{"compound": "Ru(0001)-(1×1)-H with H in all fcc hollows", "system": "C atom (in C8H22N2Si; bonded to 3 H and C; C-C 1.53 Å) of reacted SiH2(NHtBu)2 (turned into C8H23N2Si (with H from the slab, on Ru)), adsorbed at a surface density of 0.63 × 10¹⁴ per cm²", "method": "PBEsol ΔSCF on r2SCAN+rVV10 geometries", "remark": "not checked against measurements; other products may be lower; the hole is probably overscreened in this small cell", "core-level C 1s binding-energy shift (relative to C bonded to 3 H and C in gaseous SiH2(NHtBu)2, after adding the adsorbate-free surface's work function) [eV]": -0.47}